Simulation summary

an As dangling bond (backed by three Ga) near the interface of HfO2 on GaAs(110), 1.3 Å into the GaAs from interface 1, the upper (110) face of GaAs against HfO2, total charge 0, reaction: As• + H2 → As-H + H by r²SCAN+rVV10 (remark: one path at one site in one model; the released atom ends up bonded, not free; an end point may not be fully relaxed; not checked against measurements) => energy of the transition state relative to the neutral passivated site alone and a free H atom -0.94 eV, energy of the final state relative to the neutral passivated site alone and a free H atom -0.95 eV
an As dangling bond (backed by two Ga and one As) near the interface of Al2O3 on As-terminated GaAs(001), 1.6 Å into the GaAs from interface 2, the lower As-terminated (001) face of GaAs against Al2O3, total charge 0, reaction: As• + H2 → As-H + H by DFT (r2SCAN) (remark: one path at one site in one model; the bonds that change differ from those named; the released atom ends up bonded, not free; not checked against measurements) => energy of the transition state relative to the neutral passivated site alone and a free H atom -2.04 eV, energy of the final state relative to the neutral passivated site alone and a free H atom -2.28 eV